Computed values

V3Ta5N8 (Fmm2), shear strain of +2.25% between the [001] and [100] directions; r2SCAN; mean NN distance: 2.138 Å; smallest first-neighbour distance of nitrogen: 2.123 Å; distance from N to its farthest first-shell neighbor: 2.225 Å
ordered Sn0.25Si0.75 (R3m), +1% [11-20] uniaxial strain; PBEsol; minimum optical phonon frequency ω_min at the Γ point (imaginary modes negative): 72.52 cm⁻¹
MoTaSe4 (P-6m2); optB88-vdW; volume: 22.3 Å^3/atom
ZnGaScO4 (R3m), constrained to the InGaZnO4 lattice; PBE; conduction-band effective mass: 0.31 m_e